Simulation summary

When intermetallic RhPd2PtGa2 in Pmc21 is calculated with DFT (r2SCAN), the first-neighbor distance r(Pt–Ga) is 2.52 Å, the first-neighbor distance r(Rh–Ga) is 2.55 Å and the first-neighbor distance r(Pd–Ga) is 2.56 Å. We ran r2SCAN+rVV10 on C8H9BrF3NO in P1 and found that its conduction-band effective mass is 3.20 mₑ. When intermetallic TiIrZnGa in F-43m is calculated with DFT (r2SCAN), the theoretical smallest valence-to-conduction band separation at the same k-point is 0.74 eV and the theoretical SOC-corrected band gap is 0.39 eV. We ran DFT (r2SCAN) on intermetallic Mg2ZrFeRh4 in P4/mmm and found that its magnetic moment per atom is 0.53 μB per atom. When potassium thallium uranium iodide (KTlUI6) in P-31c is calculated with r2SCAN+U, the average K Bader charge is 0.86 e, the average Tl Bader charge is 0.63 e, the average U Bader charge is 2.05 e and the average I Bader charge is -0.59 e. We ran r2SCAN+rVV10 on alpha-tellurium(I) iodide and found that its energy separation ΔE to the next valence band is 0.09 eV. When Hg3TeO6 in Ia-3 is calculated with r2SCAN shifted to the HSE06 gap, the direct-transition absorption coefficient α(589 nm) is 0.00 per μm and the maximum theoretical PV efficiency for a 0.5-micrometer-thick absorber (direct absorption only) is 1.8 %. When YTi2Sn in Cmcm is calculated with DFT (r2SCAN), the density of states at the Fermi level is 0.47 per eV per atom. We ran DFT (r2SCAN) on intermetallic Y2PtAuIn4 in Amm2 and found that its theoretical SOC-corrected band gap is 0.00 eV. We ran DFT (r2SCAN) on intermetallic La2RhZn3 in Pmm2 and found that its reflectance at 450 nm is 55 %, its reflectance at 550 nm is 57 %, its reflectance at 633 nm is 63 % and its reflectance at 650 nm is 65 %. We ran r2SCAN+rVV10 on C8H8BrNO2 in P21 and found that its Br NQCC (absolute value) is 554 MHz and its highest nuclear quadrupole resonance frequency of bromine is 277 MHz. When lithium rhodium plutonium sulfide (Li3Rh2PuS6) in C2/m is calculated with DFT (r2SCAN), the electron effective mass me* at 14° to [101] is 0.92 mₑ, the conduction-band effective mass along b is 2.1 mₑ and the electron effective mass me* at 17° to [10−1] is 2.4 mₑ.